First-principles data

1. Cd₂Zn₃Se₂Te₃ in Cm, iodine-on-selenium substitution (next to 2 Cd and 2 Zn), site fraction 1/6: DFT-HSE06 theoretical widest gap near the Fermi level 1.669 eV, theoretical gap between filled and empty levels 0.000 eV
2. YTiNO₂ in I2₁2₁2₁, sulfur-on-nitrogen substitution, site fraction 1/8: DFT-HSE06 (remark: doubtful: the run may have ended in a false, metastable or unconverged electronic or spin state) theoretical widest gap near the Fermi level 2.453 eV, theoretical gap between filled and empty levels 0.000 eV
3. ZnAl₂Se₃Te in P1, neutral vacant aluminum site (site 2 of 2), supercell size: 35 atoms: HISS (remark: doubtful) theoretical widest gap near the Fermi level 1.112 eV
4. Cd₂Zn₄S₃Se₃ in P3m1, phosphorus-on-sulfur substitution (site 1 of 3), site fraction 1/12: DFT-HSE06 (remark: doubtful: the run may have ended in a false, metastable or unconverged electronic or spin state) theoretical widest gap near the Fermi level 1.651 eV, net spin moment of the cell 0.000 μB, largest spin moment on one atom 0.057 μB